Computed values

formula; symmetry; case; functional; result
Ge2TeSe; Cm; -; hybrid DFT (HSE06); computed smallest valence-to-conduction band separation at the same k-point 0.92 eV
ordered InSe0.5S0.5; R-3m; -; DFT (r2SCAN); "calculated density 5.96 g/cc; signed distance to the hull of all other phases (positive above) 157 meV/atom; energy of cohesion 3.11 eV/atom; N(EF) 0.50 per eV per atom"
InSn2SbO8; C2/m; gap: HSE06, wavelength: 589, thickness: 500; r²SCAN with independent particles and HSE06's gap, at 589 nm; "n at 589 nm (for ħω < direct Eg) 1.99; Δn at 589 nm (for hν < direct Eg) 0.071"
Na2CaMgF6; P21/c; -; DFT (r2SCAN); volume per atom 12.6 Å^3/atom
AuSbTe; C2/c; -; r²SCAN+D4; volume per atom 27.5 Å^3/atom
RuCuBe2; Fm-3m; -; DFT-PBEsol; "ω_log 27.1 meV; λ⟨ω²⟩ 275 meV²"
TlC2O2; C2/m; -; hybrid DFT (HSE06); computed smallest valence-to-conduction band separation at the same k-point 2.83 eV
Ag2WO4; P1; gap: HSE06, wavelength: 589, thickness: 500; r²SCAN with independent particles and HSE06's gap, at long wavelengths; "n(0) (IPA) 2.16; Δn(ω→0) in the IPA 0.041"